Computed values

ordered Ge0.5Si0.5O2 (space group Cmmm, orthorhombic), +1.5% (001) biaxial strain / rigid-ion Morse (force field) / min. optical phonon freq. at Γ (imag. as negative) 207.8 cm-1
TaW2 (space group Fmmm, orthorhombic), +1.2% (001) biaxial strain / PBE / min. optical phonon freq. at Γ (imag. as negative) 118.9 cm-1
Bi3Pb (space group Cm, monoclinic) / PET-OMat-S (machine-learned potential) / min. optical phonon freq. at Γ (imag. as negative) 43.57 cm-1
ordered AlP0.25As0.5Sb0.25 (space group P3m1, trigonal), in the Ga4PAs2Sb lattice / GFN1-xTB (tight binding) / min. optical phonon freq. at Γ (imag. as negative) 27.79 cm-1